According to ωB97M-V/SMD//B3LYP-D4, Si-Ge bond oxidation in SiGe (modeled as a Si(GeH₃)₃-GeH₃ cluster) by peracetic acid (PAA) in aqueous solution (3 further explicit waters, etchant at 1 mol/L, one-step oxidation) (remark: this method missed its lab check; ωB97M-V's barriers for Ge and SiGe are far above those from measured etch rates) has a gas-phase electronic part of the Gibbs energy barrier at 25 °C of 100.7 kJ/mol, a continuum solvation part of the Gibbs energy barrier at 25 °C of -24.5 kJ/mol, a zero-point part of the Gibbs energy barrier at 25 °C of -3.8 kJ/mol, a thermal enthalpy part of the Gibbs energy barrier at 25 °C of -0.5 kJ/mol and an entropic (-TΔS) part of the Gibbs energy barrier at 25 °C of 58.5 kJ/mol.